DFT results

compound  space group  system  functional  computed Eg [eV]
Pd2AuAgSn4  P-3m1  on the lattice of Pd2AuCuSn4  LDA  0.0
FrKNaSb  P-3m1, No. 164  -  N12-SX  0.7
Rh4Cu2In2BC  I4/mmm, No. 139  sheared by +6.75% between the [110] and [001] axes  AM05  0.0
InB4AsPSb3  P1, No. 1  -  HSE06  0.0